diamond cubic silicon, defect pair of a substitutional selenium atom and chlorine in an interstitial position (Se_Si–Cl_i), charge 0, spin 1/2, about Cs symmetry, nucleus: Se with 3 Si at 2.41 to 2.47 Å and 1 Cl at 2.69 Å, part of the defect, 2.46 Å from the atom with the most spin by DD-PBE0 on HSE06 geometries (remark: probably depends on the cell's size; sensitive to the k-mesh; the isotropic part lacks core polarization) -> isotropic ⁷⁷Se hyperfine coupling a 365 MHz, axial ⁷⁷Se hyperfine coupling b (A∥ = a + 2b) 23.6 MHz